Calculated properties

Q: What does LAK on r2SCAN geometries give for the nearest metal to an H on metal at an O vacancy holding two H (charge 0) in amorphous In-Ga-Zn oxide (In:Ga:Zn = 2:1:2) (remark: such values missed their lab check, which had only other elements; a learned potential made the glass; some sites include a lasting rearrangement of the glass)?
A: The average magnitude of C_Q = e²qQ/h for ¹¹⁵In over 4 sites where the species is In is 255 MHz, the minimum magnitude of the ¹¹⁵In quadrupolar coupling constant C_Q over 4 In sites is 113 MHz, the maximum magnitude of the ¹¹⁵In quadrupolar coupling constant C_Q over 4 In sites is 465 MHz and the spread (1 s.d.) in the absolute value of the nuclear quadrupole coupling constant C_Q of ¹¹⁵In among 4 sites where the atom is indium is 149 MHz.

Q: What does HSE06 on r2SCAN geometries give for a metal with a share of the trapped electrons at an O vacancy holding one H (charge -1; with two electrons trapped on metals) in amorphous phase of InGaZnO₄ (3 K/ps quench) (remark: such values missed their lab check, which had only other elements; a learned potential made the glass; some sites may ionize in a larger cell; some sites include a lasting rearrangement of the glass; most sites are probably less stable than at charge +1)?
A: The average magnitude of C_Q = e²qQ/h for ¹¹⁵In over 16 sites where the species is In is 259 MHz, the minimum magnitude of the ¹¹⁵In quadrupolar coupling constant C_Q over 16 In sites is 125 MHz, the maximum magnitude of the ¹¹⁵In quadrupolar coupling constant C_Q over 16 In sites is 425 MHz, the spread (1 s.d.) in the absolute value of the nuclear quadrupole coupling constant C_Q of ¹¹⁵In among 16 sites where the atom is indium is 102 MHz, the mean absolute ¹¹⁵In NQCC (C_Q) for the 4 sites with 3 O in the first coordination shell is 358 MHz and the mean absolute ¹¹⁵In NQCC (C_Q) for the 4 sites with 4 O in the first coordination shell is 217 MHz.